Formula & Symmetry & Functional & Remark & Theoretical band gap [eV] \\
\hline
C$_{10}$H$_{13}$BrO$_{4}$S & P$\bar{1}$ & HSE06 & - & 4.9 \\
RbGaAs & C2/m & HSE06 & - & 0.8 \\
O$_{16}$PrV$_{4}$Y$_{3}$ & C222 & HSE06 & 4f levels left out & 4.5 \\
Cs$_{2}$RbSe$_{4}$U & P2/m & HSE06 & - & 1.6 \\
La3AlSe2 & Immm & HSE06 & - & 0.0 \\
Cs$_{2}$PtSe$_{2}$ & Immm & r2SCAN+rVV10 & - & 1.2 \\
Co3Ga & Fm-3m & r2SCAN & - & 0.0 \\
Al$_{2}$Ni$_{5}$Sc & I4/mmm & r2SCAN & - & 0.0 \\